First-principles data

Formula & Case & Theory & Remark & kB T² d ln k_des/dT for molecular desorption at 250 °C [eV] & lg(k_des/s⁻¹), molecular desorption, T = 150 °C & lg(k_des/s⁻¹), molecular desorption, T = 250 °C & lg(k_des/s⁻¹), molecular desorption, T = 350 °C & lg(k_des/s⁻¹), molecular desorption, T = 450 °C \\
\hline
amorphous SiO2 with 4.1 OH per 100 Å² of surface & 2,2,6,6-tetramethyl-3,5-heptanedione (enol) adsorbed, 1.45 nm² cell & transition-state theory on ωB97M-V//r²SCAN+rVV10 & not checked against measurements; one patch of a glass that a learned potential made; the slab has a lower form & 1.20 & 4.2 & 6.9 & 8.8 & 10.1 \\